First-principles data

| formula | space group | system | functional | remark | result |
|---|---|---|---|---|---|
| (001)-oriented CLa₂P surface | P1 | outermost layer half a layer of La, subsurface C | r2SCAN | - | WF 2.01 eV |
| (101)-oriented intermetallic TaW₃ surface | Immm | outermost layer half a layer of W, subsurface W and Ta | r2SCAN | - | surface relaxation Δz of the outer W atoms (relative to the slab center, outward positive) -0.22 angstrom |
| titanium vanadium carbide (Ti₅VC₆) | C2/m | - | r2SCAN | - | mean atomic volume 9.9 Å3/atom |
| (100)-oriented intermetallic EuHg surface | Pm3̄m | outermost layer Eu, subsurface Hg | r2SCAN | - | WF 2.86 eV |
| niocalite (Ca₇FNbO₁₇Si₄) | - | fluorine vacancy (V(F)) | HSE06 | - | (+/0) donor level above the valence band 4.60 eV; donor ionization energy (+/0) 0.99 eV |
| lanthanum platinum zinc germanide (La₃Pt₂Zn₂Ge₄) | Immm | neutral zinc vacancy (V(Zn)), zinc-rich environment | r2SCAN | - | unrelaxed formation energy E_f 1.09 eV; change in net magnetic moment 0.0 Bohr magnetons |
| strontium beryllium oxide (SrBe₃O₄) | P6̄2c | oxygen vacancy (V(O)), crystallographic site 2d, x/a = 2/3, y/b = 1/3, z/c = 0.25 | HSE06 | further charges may be stable | (2+/+) double donor level above the valence band 3.34 eV; (2+/+) double donor level below the conduction band 2.39 eV; (+/0) donor level above the valence band 4.08 eV; donor ionization energy (+/0) 1.65 eV |
| (001)-oriented FeB-type SiTh surface | - | outermost layer SiTh, subsurface SiTh | r2SCAN | - | surface formation energy 1.13 J m⁻² |